Calculated properties

Q: What does r2SCAN ΔSCF on r2SCAN+rVV10 geometries give for an N atom (in a molecule with no bond to the surface; bonded to 2 C and Si; accepting an H bond from O) of intact adsorbed trimethyl(pyrrolidino)silane on α-cristobalite SiO2(101) surface with 4.9 single silanol groups per nm² (θ = 0.61 nm⁻²) (remark: its lab check passed, but had no case like this)?
A: The EB(N 1s) (adsorbate-free surface E_vac = 0, calibrated to one experimental line) is 404.11 eV.

Task: estimate the HSE06 ΔSCF on r2SCAN+rVV10 geometries result for a surface N atom (bonded to 2 Si, and to Al of the adsorbate; 1.5 Å below the adsorbate-free surface's top heavy atom) beside the adsorbed product of the step N-AlMeCl* + NH3 → N-AlCl(NH2)* + CH4 (earlier: AlMe2Cl monomer binds at N-H and loses Me as CH4) on Si3N4(0001) (β phase, NH2: 6.0 nm⁻², NH: 6.0 nm⁻²) (θ = 0.67 nm⁻²) (remark: its lab check passed, but had no case like this; the product may have lower forms).
Answer: EB(N 1s) (adsorbate-free surface E_vac = 0, calibrated to one experimental line) 399.96 eV and XPS chemical shift of N 1s from the substrate component -0.47 eV

Q: What does r2SCAN ΔSCF on r2SCAN+rVV10 geometries give for an N atom (bonded to 3 H, and to Hf of the surface; donating an H bond to O) of intact adsorbed NH3 on bare monoclinic HfO2(-111) (coverage 0.76 per nm²) (remark: its lab check passed, but had no case like this)?
A: The EB(N 1s) (adsorbate-free surface E_vac = 0, calibrated to one experimental line) is 405.69 eV.